Simulation summary

crystal & space group & case & functional & remark & result \\
\hline
α-Ga$_2$O$_3$ & R-3c & interstitial Fe & HSE06 & a lower state may be missing; a further charge may be stable; this method missed its lab check & highest stable charge state 4 e; lowest value of q among the stable charge states 0.00 e \\
gaseous MoCl5 & - & name: molybdenum pentachloride & binary-encounter-Bethe (BEB) theory on Hartree-Fock orbitals with an ωB97M-V threshold & not checked against measurements; its ionization threshold is unsure; Hartree-Fock's electronic state may differ from DFT's & total electron-impact ionization cross section at the peak 18.4 Å²; electron energy at the peak of the ionisation cross section 74 eV \\